Crystal; Space group; Theory; Shear modulus [GPa]; Young's modulus [GPa]; Poisson ratio; Density [g/cm³]; Hydrostatic bulk modulus [GPa]; Universal anisotropy index
Bi2Mg4O9; P-3c1; r²SCAN; 76.7; 195; 0.27; 6.35; 140; 0.08
CaSO3 (calcium sulfite); P2_1/c; r²SCAN; 37.0; 94.4; 0.27; 3.05; 65.2; 0.82
TiNiRuZn; Pmmm; r²SCAN; 85.1; 223; 0.31; 8.72; 198; 0.77
Al3CrO6; R3; r2SCAN+U; 152; 379; 0.25; 4.31; 250; 0.13
cubic perovskite ThTaN3; -; r²SCAN; 151; 379; 0.26; 11.4; 259; 0.24
CaLaAl3O7; Cmm2; r²SCAN; 58.8; 152; 0.29; 3.94; 119; 0.26
B2 TiOs; -; r²SCAN; 147; 372; 0.27; 13.5; 264; 0.14
WMn4Ru; F-43m; r²SCAN; 116; 287; 0.24; 11.1; 182; 0.00
BaTaF7; P2_1/m; r²SCAN; 23.9; 61.0; 0.28; 5.72; 43.9; 0.78
MgIn2GeN4; I-42m; r²SCAN; 69.7; 181; 0.30; 5.84; 149; 1.3
Li2Sr3; P4_2/mnm; r²SCAN; 7.5; 18.8; 0.25; 2.16; 12.7; 0.38
NbCrP; P-62m; r²SCAN; 120; 298; 0.24; 7.12; 193; 0.27